Simulation summary

SiClCH3 adsorbed on Si-terminated C49-TiSi2(021) (axes a < c < b) was studied in optB88-vdW//rev-vdW-DF2 (remark: the same calculation in rev-vdW-DF2 missed its lab check), where its E_form using CH₄, SiH₄, HCl and H₂ gases as references equals -1.33 eV.
cyclo[C(CH2CH2)CH(O)CHCHCHCH] adsorbed on Ru(10-15) was studied in r2SCAN+rVV10//rev-vdW-DF2 (remark: the same calculation in rev-vdW-DF2 missed its lab check), where its formation energy relative to CH₄(g), H₂O(g) and H₂(g) equals 6.46 eV.
an interstitial O2 molecule in amorphous In-Ga-Zn oxide (In:Ga:Zn = 3:1:1) (at a site beside a void where it rests at charge 0 as a triplet O2 molecule, with O bonded to no metal, and O bonded to no metal, Fermi level at the conduction band minimum, against O2 gas) was studied in HSE (remark: a learned potential made the glass; not checked against measurements, and a related check on crystals missed; without dispersion; one site in one model), where its E_form, charge state 0 equals 1.09 eV, its E_form, charge state -1 equals 0.42 eV and its E_form, charge state -2 equals 0.30 eV.
Mo(NH2)F5 adsorbed on Mo/N-terminated β-Mo2N(001) was studied in rev-vdW-DF2 (remark: this method missed its lab check), where its energy of formation from Mo(s), HF(g), NH₃(g) and H₂(g) equals -5.39 eV.
Within HSE, interstitial Cl in amorphous InGaZnO4 of low density (5.24 g/cm³) (at a site where it rests at charge -1 as a chloride ion, with Cl bonded to In at 2.43 Å, Fermi level at the conduction band minimum, against ½Cl2) (remark: a learned potential made the glass; not checked against measurements; one site in one model) is found to have an E_form, charge state -1 of -0.89 eV.
atomic O adsorbed on Mo(110) precovered with 7.1 CO per nm² (1.12 nm² cell) was studied in rev-vdW-DF2 (remark: this method missed its lab check on clean surfaces), where its E_form using H₂O gas and H₂ gas as references equals -1.61 eV and its shift in adsorption energy vs. the clean surface (positive if weaker) equals 0.22 eV.
NH on the mixed aluminum/cobalt-terminated CoAl (110) surface was studied in rev-vdW-DF2 (remark: this method missed its lab check), where its E_form using NH₃ gas and H₂ gas as references equals -0.51 eV.
adsorbed cyclo[CH(SiI₂)CHCHCHCH] on the Si-terminated NiSi₂(111) surface was studied in RPBE//rev-vdW-DF2 (remark: the same calculation in rev-vdW-DF2 missed its lab check), where its E_form using HI, SiH₄, CH₄ and H₂ gases as references equals 5.03 eV.